First-principles data

Calculations on the reaction P-O + H2S → P-SH + H-O of one molecule with one P-O bond in amorphous phosphosilicate with a 1:8 phosphorus-to-silicon atom ratio (represented by Si32P4O74) (at one 1.58 Å bond picked as typical, with the attacked P bonded to 4 O, and the leaving O to 2 P at an angle of 132° to the bond, at the transition state) with r2SCAN+rVV10 (remark: the glass is a bond-switching model; the highest of 2 saddles; a higher saddle may lie on the way) yield a net Bader charge of the phosphorus atom under attack of 3.59 e, a net atomic charge of the leaving O from Bader analysis of -1.54 e, an AIM charge on the sulfur atom from the reactant molecule of -0.35 e and a q_Bader(transferred H) of 0.53 e.
With r2SCAN+rVV10, we obtain for the reaction P-O + CH3OH → P-OCH3 + H-O of one molecule with one P-O bond in Si28B6P4O75 model of BPSG with three B and two P for every 14 Si (at one 1.56 Å bond picked for a low transition state, with the attacked P bonded to 4 O, and the leaving O to 1 P and 1 Si at an angle of 147° to the bond, with the molecule beside it, before it reacts) (remark: the glass is a bond-switching model) a net Bader charge of the phosphorus atom under attack of 3.77 e, a net atomic charge of the leaving O from Bader analysis of -1.61 e, an AIM charge on the oxygen atom from the reactant molecule of -1.17 e and a q_Bader(transferred H) of 0.61 e.